Simulation summary

| compound | system | method | remark | surface excess stress per side of the slab, parallel to the 7.14 Å cell axis (negative if compressive) [N/m] | excess stress per surface transverse to the 7.14 Å cell edge (positive values tensile) [N/m] | absolute in-plane excess shear stress per surface parallel to the 7.14 Å cell edge [N/m] |
|---|---|---|---|---|---|---|
| Pca2_1 Hf0.5Zr0.5O2 (111) slab in vacuum (2 cation layers) | polar axis c, Hf and Zr in alternate planes, with 4 H2O taken up on each face per 45 Å² cell | r2SCAN+rVV10 | not checked against measurements; includes the effect of the field from its faces' net charge | -0.41 | 0.25 | 0.30 |